{"formula": "V-Pt-Rh compound V3PtRh4", "sg": "Amm2", "xc": "MACE-MPA-0 (machine-learned potential)", "formation energy [eV/atom]": -0.40}
{"formula": "Pb3Sn4GeSe2Te6", "sg": "Pm", "xc": "PBEsol", "theoretical band gap [eV]": 0.19}
{"formula": "Au-Cu compound Au3Cu", "sg": "P63/mmc", "case": "(10-10)-oriented surface, film thickness 9.7 Å", "xc": "r²SCAN+SOC", "remark": "doubtful: it includes the strain energy of another functional's geometry", "surface energy [J/m2]": 1.03}
{"formula": "scandium silver tungsten oxide (ScAgW2O8)", "sg": "I-4m2", "xc": "PET-MAD-S 1.6 (machine-learned potential)", "volume [Å³/atom]": 13.8}
{"formula": "Mo3NbS4Se4", "sg": "P-6m2", "case": "neutral Se-site vacancy (next to 3 Mo), 36 atoms per supercell, pure elements as reference", "xc": "r²SCAN+D3(BJ)", "formation energy [eV]": 3.16}
{"formula": "Hf3ZrS8", "sg": "R-3m", "case": "sheet, 1 layer", "xc": "rMGGAC", "electron affinity [eV]": 5.14}
{"formula": "Mg2LaNi9", "sg": "R-3m", "case": "neutral Ni vacancy (site 2 of 3), 36-atom cell", "xc": "HSE06", "remark": "doubtful: the cells may be in different spin or electronic states, so their differences needn't come from the stated change", "density of states within about 0.4 eV of the Fermi level [states/eV per atom]": 0.298, "spin polarisation near the Fermi level [%]": -8.34, "net spin moment of the cell [μB]": 14.62, "largest spin moment on one atom [μB]": 0.894}
{"formula": "Rb2UO4", "sg": "I4/mmm", "case": "neutral U vacancy, 35-atom cell", "xc": "r2SCAN", "net spin moment of the cell [μB]": 5.998, "largest spin moment on one atom [μB]": 0.849}
{"formula": "La-Pd-Bi compound LaPdBi2", "case": "(101)-cut slab, thickness t ≈ 8 Å (ordered-cell indices), Pb substitution at the outermost Bi sites", "xc": "PBEsol", "work function [eV]": 4.15}
{"formula": "Sr-Ag-Cu compound SrAgCu", "sg": "I-4m2", "case": "(100)-oriented surface, film thickness 4.3 Å", "xc": "r2SCAN", "theoretical band gap [eV]": 0.00}
{"formula": "TaSiTe", "sg": "P4/nmm", "xc": "TPSS", "density of states within about 0.4 eV of the Fermi level [states/eV per atom]": 0.433}
{"formula": "vanadium aluminum germanide (V12Al3Ge)", "sg": "Pmmm", "xc": "r2SCAN", "lattice constant a [Å]": 4.688, "lattice constant b [Å]": 4.749, "lattice constant c [Å]": 9.750}
{"formula": "Ta3Al2", "sg": "P4/mbm", "case": "(100) surface, 6.9 Å film", "xc": "HISS+SOC", "remark": "doubtful: it includes the strain energy of another functional's geometry", "surface energy [J/m2]": 3.16}
{"formula": "ZrTiCu", "sg": "P4/nmm", "case": "(100) surface, 6.1 Å film", "xc": "r2SCAN", "surface energy [J/m2]": 2.12}
{"formula": "Fe-Co-Al compound FeCo4Al5", "sg": "P4/mmm", "xc": "PBEsol+DMFT", "largest lasting moment of a d shell in the paramagnet [μB]": 0.465, "largest instantaneous moment of a d shell [μB]": 1.668}
{"formula": "La-Pt-Cu-Ga compound LaPt4CuGa2", "sg": "R-3m", "xc": "PBEsol", "density of states within about 0.4 eV of the Fermi level [states/eV per atom]": 0.425, "shear modulus (Hill average) [GPa]": 38.18, "Young's modulus (Hill average) [GPa]": 105.4, "elastic constant C11 [GPa]": 233.3, "elastic constant C12 [GPa]": 152.4, "elastic constant C13 [GPa]": 95.80}
{"formula": "Mg-Y-Rh-Sn compound MgYRh2Sn2", "sg": "C2/m", "xc": "BEEF-vdW", "theoretical band gap [eV]": 0.00}
{"formula": "La2ScPt3Si4", "sg": "P-4m2", "case": "neutral La vacancy, 30-atom cell, from the pure elements", "xc": "r2SCAN", "formation energy [eV]": 5.02}
{"formula": "NaZnAsO4", "sg": "I-4", "case": "(100) surface, 12.8 Å film", "xc": "mBEEF", "remark": "doubtful: it includes the strain energy of another functional's geometry", "surface energy [J/m2]": 0.67}
{"formula": "MgV4GaC2", "sg": "P-6m2", "case": "neutral Ga-on-Mg antisite, 32-atom cell, from the pure elements", "xc": "MACE-MPA-0 (machine-learned potential)", "formation energy [eV]": -1.29}
{"formula": "Sc3RhPd2Ga3", "sg": "P-62m", "xc": "PBEsol", "formation energy [eV/atom]": -0.90}
{"formula": "Al4Ni2CoFeIr4Zr4", "sg": "I-42m", "xc": "PET-OMat-S (machine-learned potential)", "bulk modulus [GPa]": 178}
{"formula": "wurtzite-stannite HgCu2SiS4", "case": "Nb dopant on a Si site, site fraction 1/4", "xc": "LC-ωPBE", "remark": "doubtful", "theoretical widest gap near the Fermi level [eV]": 6.210, "theoretical gap between filled and empty levels [eV]": 6.210}
{"formula": "Sc-Ni-Cu compound ScNi2Cu4", "sg": "I4/mmm", "case": "Ta dopant on a Sc site, site fraction 1/4", "xc": "r²SCAN+SOC", "density of states within about 0.4 eV of the Fermi level [states/eV per atom]": 0.671}